First-principles data

## Sr2Ga2Ge in C2/m
r²SCAN results
separation of the closest pair of atoms: 2.404 Å

## TiAl3-type InPd3
HSE06 results
electronic density of states near the Fermi level (within about 0.4 eV): 0.293 states/eV per atom